DFT results

Q: What does rev-vdW-DF2 give for the reaction Rh(hfac)(CO)2(g) + AlH3(N(CH3)3)(g) → Rh(s) + AlH2(hfac)(g) + N(CH3)3(g) + 2 CO(g) + 1/2 H2(g) (hfac: hexafluoroacetylacetonate) (remark: this method missed its lab check, putting depositions too far uphill)?
A: The reaction energy from total electronic energies is 0.22 eV, the Gibbs free energy of reaction at 200 °C and 1 bar partial pressure of each gas is -1.64 eV, the Gibbs free energy of reaction at 300 °C and 1 bar partial pressure of each gas is -1.99 eV and the Gibbs free energy of reaction at 400 °C and 1 bar partial pressure of each gas is -2.34 eV.

Task: estimate the rev-vdW-DF2 result for the reaction Cu(acac)2(g) + 2 Al(CH3)3(g) → Cu(s) + 2 Al(acac)(CH3)2(g) + 2 CH3(g) (acac: acetylacetonate) (remark: this method missed its lab check, putting depositions too far uphill).
Answer: reaction energy from total electronic energies -1.61 eV, Gibbs free energy of reaction at 200 °C and 1 bar partial pressure of each gas -2.19 eV, Gibbs free energy of reaction at 300 °C and 1 bar partial pressure of each gas -2.29 eV and Gibbs free energy of reaction at 400 °C and 1 bar partial pressure of each gas -2.39 eV

Q: What does r2SCAN+rVV10//rev-vdW-DF2 give for the reaction NiCp(NO)(g) + 1/3 Si3H8(g) → NiSi(s) + 2/3 CpH(g) + 1/6 CH2CHCCH(g) + CO(g) + NH3(g) (remark: this method missed its lab check, putting depositions too far uphill)?
A: The reaction energy from total electronic energies is -2.75 eV, the Gibbs free energy of reaction at 200 °C and 1 bar partial pressure of each gas is -3.66 eV, the Gibbs free energy of reaction at 300 °C and 1 bar partial pressure of each gas is -3.88 eV and the Gibbs free energy of reaction at 400 °C and 1 bar partial pressure of each gas is -4.09 eV.

Task: estimate the RPBE//rev-vdW-DF2 result for the reaction 3/7 Mo5Si3(s) + Si3H8(g) → 15/7 MoSi2(s) + 4 H2(g) (remark: not checked against measurements).
Answer: reaction energy from total electronic energies -1.88 eV, Gibbs free energy of reaction at 200 °C and 1 bar partial pressure of each gas -3.23 eV, Gibbs free energy of reaction at 300 °C and 1 bar partial pressure of each gas -3.48 eV and Gibbs free energy of reaction at 400 °C and 1 bar partial pressure of each gas -3.73 eV

Q: What does r2SCAN+rVV10//rev-vdW-DF2 give for the gas–solid reaction 5 Mo(C6H6)2(g) + 3 SiH4(g) → Mo5Si3(s) + 10 C6H6(g) + 6 H2(g) (remark: this method missed its lab check, putting depositions too far uphill)?
A: The reaction energy from total electronic energies is -11.11 eV, the Gibbs free energy of reaction at 200 °C and 1 bar partial pressure of each gas is -16.49 eV, the Gibbs free energy of reaction at 300 °C and 1 bar partial pressure of each gas is -17.57 eV and the Gibbs free energy of reaction at 400 °C and 1 bar partial pressure of each gas is -18.67 eV.

Q: What does optB88-vdW//rev-vdW-DF2 give for the reaction Ti(CH3CH(CH3)O)4(g) + 2 SiH4(g) → TiSi2(s) + 3 CH3C(CH3)O(g) + C2H2(g) + CO(g) + 8 H2(g) (remark: this method missed its lab check, putting depositions too far uphill)?
A: The reaction energy from total electronic energies is 10.00 eV, the Gibbs free energy of reaction at 200 °C and 1 bar partial pressure of each gas is 2.12 eV, the Gibbs free energy of reaction at 300 °C and 1 bar partial pressure of each gas is 0.75 eV and the Gibbs free energy of reaction at 400 °C and 1 bar partial pressure of each gas is -0.63 eV.

Task: estimate the optB88-vdW//rev-vdW-DF2 result for the reaction 2 Ni(CH2CHCH2)Cp(g) + 17/2 [AlH(CH3)2]2(g) → Ni2Al3(s) + 2 Al(CH2CHCH2)(CH3)2(g) + 2 AlCp(g) + 10 Al(CH3)3(g) + 17/2 H2(g) (remark: this method missed its lab check, putting depositions too far uphill).
Answer: reaction energy from total electronic energies 3.32 eV, Gibbs free energy of reaction at 200 °C and 1 bar partial pressure of each gas -5.41 eV, Gibbs free energy of reaction at 300 °C and 1 bar partial pressure of each gas -7.08 eV and Gibbs free energy of reaction at 400 °C and 1 bar partial pressure of each gas -8.75 eV

Task: estimate the rev-vdW-DF2 result for the deposition of solid W by WO2Cl2(g) + 3 SiH4(g) → W(s) + SiCl2(g) + 2 SiO(g) + 6 H2(g) (remark: this method missed its lab check, putting depositions too far uphill).
Answer: reaction energy from total electronic energies 3.20 eV, Gibbs free energy of reaction at 200 °C and 1 bar partial pressure of each gas -0.06 eV, Gibbs free energy of reaction at 300 °C and 1 bar partial pressure of each gas -0.68 eV and Gibbs free energy of reaction at 400 °C and 1 bar partial pressure of each gas -1.31 eV